compound; space group; method; ΔH_f [eV per atom]
C16H15N3S2; P-1; r²SCAN+rVV10; 0.03
In2Si2Zr5; Cmce, No. 64; r²SCAN; -0.64
Ca3MgSr; Pm-3m, No. 221; r²SCAN; 0.04
Sr2Pd12Si7; P-6; r²SCAN; -0.73